First-principles data

Within DFT (PBEsol), Y3Sc2AlN6 (yttrium scandium aluminum nitride) (space group #12) is found to have a K_0 of 186 GPa.
Within PET-OMAD-S (machine-learned potential), S2 Se2 Si1 Sn1 (space group #5) is found to have a K_0 of 17 GPa.
Within DFT (PBEsol), MgAl2GeO6 (space group R3) is found to have a K_0 of 211 GPa.
Within HISS, intermetallic HfZnCuAl (space group #216) is found to have a K_0 of 126 GPa.
Within DFT (r2SCAN), Ge3 O8 Si1 (space group #5) is found to have a K_0 of 19 GPa.
Within hybrid DFT (HSE06), S1 Sc2 Se1 (space group #166) is found to have a K_0 of 97 GPa.
intermetallic TaNbPd2 (space group #123) was studied in hybrid DFT (HSE06), where its K_0 equals 215 GPa.
In2Al3P4As (space group R3m) was studied in PET-OMat-S (machine-learned potential), where its K_0 equals 68 GPa.
Co6In2CN (space group Fm-3m) was studied in DFT (PBEsol), where its K_0 equals 228 GPa.
Within PET-MAD-S 1.6 (machine-learned potential), Mg1 S3 Te1 Zn3 (space group #38) is found to have a K_0 of 62 GPa.
Bi6WO12 (bismuth tungsten oxide) (space group #148) was studied in SevenNet-0 (machine-learned potential), where its K_0 equals 71 GPa.
Within DFT (PBEsol), C3 Ge2 Si3 Sn4 (space group #8) is found to have a K_0 of 86 GPa.